Nb2CSi (P6_3/mmc, No. 194) / HSE06 / heat of formation -0.69 eV per atom
SnMgPd (F-43m, No. 216) / r2SCAN / heat of formation -0.55 eV per atom
FeV (C2/c, No. 15) / r2SCAN (remark: doubtful) / lattice constant a 5.033 Å / unit cell dimension b 8.273 Å / unit-cell parameter c 2.931 Å / ρ 7.152 g/cc / mean NN distance 2.516 Å / average distance between Fe and its 8 nearest neighbours 2.521 Å
MgNb2Rh3 (P4/mmm) / mBEEF / heat of formation -0.54 eV per atom